Computed values

TASK run on KTlIn2Cl4 (space group P2/m), on the lattice of RbTlIn2Cl4 finished: calculated bandgap = 3.87 eV
PBEsol run on ordered Ge₀.₅Sn₀.₅PbC (space group I-4m2) finished: volume = 21.6 A^3/atom
PBEsol run on Ba1 Pb4 S6 Sn1 (space group C2/m) (remark: doubtful) finished: mean electronic dielectric constant ε_∞ = 14.42, directionally averaged long-wavelength refractive index = 3.797
r2SCAN run on Mn1 V2 (space group I4/mmm) finished: density of electronic states g(E) within roughly 0.2 eV on either side of the Fermi level = 0.454 states/eV per atom, average v_F = 5.130 10⁵ m/s
PBEsol run on lithium zinc arsenide (space group P6₃mc) finished: formation energy = -0.49 eV per atom
r2SCAN run on Ba2 Br1 Sb1 (space group R-3m) finished: unit-cell edge length a = 5.025 Å, lattice constant c = 23.48 Å, crystal density = 4.621 g cm⁻³, mean nearest-neighbour distance = 3.462 Å, average nearest-neighbor distance around Sb (CN = 6) = 3.423 Å
LDA (VWN) run on Co2 Fe3 (space group Fmmm) finished: density of electronic states g(E) within roughly 0.4 eV on either side of the Fermi level = 1.067 states/eV per atom, spin polarization P close to the Fermi level = -35.68 %, largest single-site spin moment (m_max) = 2.495 μB
r2SCAN run on ScZrSnN (space group P-3m1), on the lattice of ScTiSnN finished: e-ph resistivity at 300 K (I ∥ ab) = 12.68 uOhm cm, ρ_c (phonon-limited, 300 K) = 39.69 uOhm cm, total EPC strength λ = 0.281, mean free path of electrons at 300 K = 10.33 nm
HISS+SOC run on ordered Ba₀.₅Sr₀.₅SO₄ (space group R-3) finished: volume = 14.6 A^3/atom
r2SCAN run on SrPdAs (space group P63/mmc) (remark: without LO-TO splitting) finished: highest phonon wavenumber at q = 0 (without LO–TO splitting) = 223 cm^-1
PBEsol run on Au1 Ni4 Sc1 (space group F-43m), +1.2% strain applied along the [111] axis (remark: without LO-TO splitting) finished: highest phonon wavenumber at q = 0 (without LO–TO splitting) = 367 cm^-1
PBEsol run on ordered LiBaP₀.₅As₀.₅ (space group P-6m2) finished: bulk modulus B_0 = 41 GPa
PET-OMat-S (machine-learned potential) run on Ca2 N1 Pt1 Zn1 (space group P4/mmm) finished: bulk modulus B_0 = 72 GPa
GFN1-xTB (tight binding) run on ordered Ge₀.₁₂₅Si₀.₈₇₅ (space group Pmm2), +2% strain applied along the [001] axis finished: calculated bandgap = 0.26 eV
HSE06+D3 run on platinum dioxide (space group R-3m) finished: lowest zone-center optical phonon frequency (negative if imaginary) = 545.0 cm^-1
r2SCAN run on Be1 Cd1 S1 Se1 (space group P3m1) finished: lowest zone-center optical phonon frequency (negative if imaginary) = 21.09 cm^-1, mean electronic dielectric constant ε_∞ = 5.701, directionally averaged long-wavelength refractive index = 2.388
PET-OMAD-S (machine-learned potential) run on MgCdGe2P3As (space group P1), +4.5% uniaxial strain along [010] finished: volume = 22.9 A^3/atom
LDA run on HfPbSe3Te (space group P3m1), +2.4% biaxial strain in the (0001) plane finished: calculated bandgap = 0.00 eV
r2SCAN run on N3 Nb1 Ta1 Ti1 (space group Amm2) finished: ρ(300 K) = 41.7 uOhm cm
PBEsol run on Bi1 F6 Hg1 Li1 (space group P3), +0.5% strain applied along the [0001] axis finished: lowest zone-center optical phonon frequency (negative if imaginary) = 55.67 cm^-1, mean electronic dielectric constant ε_∞ = 3.480, directionally averaged long-wavelength refractive index = 1.865, Δn (n_e − n_o) = 0.045
BEEF-vdW run on TiAl3-type VPt₃, +1% (100) biaxial strain finished: density of electronic states g(E) within roughly 0.2 eV on either side of the Fermi level = 0.922 states/eV per atom, average v_F = 3.158 10⁵ m/s, spin polarization P close to the Fermi level = 36.34 %, largest single-site spin moment (m_max) = 0.848 μB, strain energy = 2.325 meV per atom, average in-plane normal stress (+ tensile, − compressive) = 2.621 GPa [expt.: unstrained VPt3 (phase not stated): ordered moment 1 μB (for V, 1.7 K, atomically ordered)]
PET-MAD-S 1.6 (machine-learned potential) run on RbAgZrF6 (space group P312) finished: bulk modulus B_0 = 24 GPa
HSE06 run on Rh2 Ta1 (space group Cmmm) finished: calculated bandgap = 0.00 eV
r2SCAN run on RbK4AuSb2 (space group R-3m) finished: volume = 37.4 A^3/atom